formula  symmetry  system  method  remark  result
SnSi3O8  #156  -  DFT-LDA  -  theoretical smallest direct gap 3.170 eV
HfTa2NbC4  #10  strained +1.5% in shear between [010] and [001]  r2SCAN meta-GGA  doubtful: a label or description may not fit the structure that was computed  density of states within about 0.2 eV of the Fermi level 0.303 states/eV per atom; energy relative to the unstrained cell 1.781 meV/atom; shear stress 3.307 GPa
TaNb3N4  #44  -  DFT-LDA  doubtful: it includes the strain energy of another functional's geometry  formation energy -1.56 eV/atom
NaFeAs  P4/nmm  -2% uniaxial strain along [001]  PET-OMat-S (machine-learned potential)  -  lowest optical phonon at the zone centre (negative if imaginary) 127.8 cm⁻¹
CaZrO3  #62  lattice parameters set to CrZrO3 values  r2SCAN meta-GGA  -  mean electron effective mass 1.68 m_e
WMoC2  #25  strained +1.12% in shear between [100] and [010]  PET-OMat-S (machine-learned potential)  -  energy relative to the unstrained cell 1.047 meV/atom; shear stress 2.708 GPa
ScSnSbS4  -  2D form  r2SCAN meta-GGA  doubtful  ionization energy 5.37 eV
MnZrO3  #161  (0001) plane strained biaxially by -3%  DFT (PBE)  -  mean electron effective mass 1.63 m_e
Pb2BiTaO6  #38  (100) plane strained biaxially by -3%  PET-OMat-S (machine-learned potential)  -  volume 17.2 Å³/atom
NiCuAl2  P4/mmm  +3% biaxial strain in the (001) plane  DFT (PBE)  without LO-TO splitting  highest zone-center phonon frequency 367 cm-1
Ti4Nb4Si5Ge3  #6  uniaxially strained by +1.5% along [100], zero transverse strain  DFT (PBEsol)  -  density of states within about 0.4 eV of the Fermi level 0.561 states/eV per atom; energy relative to the unstrained cell 1.905 meV/atom; uniaxial stress, positive in tension 2.857 GPa
ScBN2  R3m  -  HSE03  -  theoretical smallest direct gap 3.656 eV
ZrTi2V2N5  #71  (001) plane strained biaxially by -0.5%  SevenNet-l3i5 (machine-learned potential)  -  volume 9.6 Å³/atom
Hf2Nb2CN3  #6  (001) plane strained biaxially by -0.75%  SCAN  -  theoretical band gap 0.00 eV
BaAlGe  #187  -  rSCAN  doubtful: it includes the strain energy of another functional's geometry  formation energy -0.56 eV/atom
BAl5As6  #25  -  GFN1-xTB (tight binding)  -  bulk modulus 76 GPa